[r²SCAN+U] Pb2MnTeO6 (C2/m): largest atomic moment = 4.21 μB, magnetisation = 0.00 T, lead of parallel spins over the best other order = -27 meV per magnetic atom
[DFT (r2SCAN)] Fe3CoGa (Cm): net magnetic moment = 1.91 μB/atom
[DFT (r2SCAN)] HfCoAl2 (Cmcm): resistivity at 300 K of a square wire 8 nm wide in r2SCAN = 24.5 μΩ cm
[DFT (r2SCAN)] Ce3Ni6Si2 (Im-3m): bulk modulus = 107 GPa
[GW (G0W0 from r²SCAN)] BiScS3 (Pnma), start: r²SCAN: theoretical band gap = 2.37 eV
[DFT (r2SCAN)] CoPt4 (I4/mmm): volume = 14.5 Å³/atom
[DFT (r2SCAN)] monoclinic FeGe, (20-1) surface plane: surface energy = 1.16 J/m2
[r²SCAN+U] Nd3Fe5O12 garnet: bulk modulus = 160 GPa
[DFT (r2SCAN)] CaPd2Si2 (I4/mmm): density = 5.91 g/cm³, energy above competing phases = -47 meV/atom, cohesive energy = 4.74 eV/atom, states at Fermi level = 0.51 per eV per atom
[DFT (r2SCAN)] CaLa4N4 (I4/m), (310) surface plane: work function = 2.27 eV
[DFT (r2SCAN)] La2NiAl6Si4 (R-3m), (0001) surface, no spin: work function = 4.19 eV
[DFT (r2SCAN)] BiMg2O4 (Pmna): theoretical band gap = 1.24 eV